Computed values

Calculations on ZrTi3O8 (space group Immm) with SevenNet-0 (machine-learned potential) yield an E_form of -3.11 eV atom⁻¹. Calculations on Rb2BrCl (space group P4/mmm) with GGA-PBE yield an E_form of -1.91 eV atom⁻¹. With GGA-PBEsol, we obtain for Nb4As3P (space group P1) (ordered P1 structure with 38% unlike-atom pairs) an E_form of -0.84 eV atom⁻¹. Calculations on Ga4Sb3As (space group Cm) with PET-OMat-S (machine-learned potential) yield an E_form of -0.17 eV atom⁻¹. With GGA-PBEsol, we obtain for BeSc2P2Te (space group P-6m2) an E_form of -0.77 eV atom⁻¹. Calculations on InAlO3 (space group Pm-3m) with r2SCAN+rVV10 yield an E_form of -2.16 eV atom⁻¹. With r2SCAN meta-GGA, we obtain for Ca2TiSnO6 (space group P4mm) an E_form of -2.89 eV atom⁻¹. With GGA-PBEsol, we obtain for CaTlScN2 (space group R3m) an E_form of -0.92 eV atom⁻¹. Calculations on Hf3Co3Ge2Si (space group P-6) with PET-OMat-S (machine-learned potential) yield an E_form of -0.68 eV atom⁻¹. With vdW-DF-C09, we obtain for BaSrIrO4 (space group I4mm) (remark: doubtful: it includes the strain energy of another functional's geometry) an E_form of -2.37 eV atom⁻¹. With PBE+D3(BJ), we obtain for In2GaAlAs4 (space group Pm) (remark: doubtful: it includes the strain energy of another functional's geometry) an E_form of -0.26 eV atom⁻¹. With MACE-MPA-0 (machine-learned potential), we obtain for Nb3Zr2N5 (space group R-3m) an E_form of -1.27 eV atom⁻¹.